Calculated properties

LaPtGa5 (P4/mmm) by optB88-vdW (remark: doubtful: it includes the strain energy of another functional's geometry) -> formation energy -0.5 eV/atom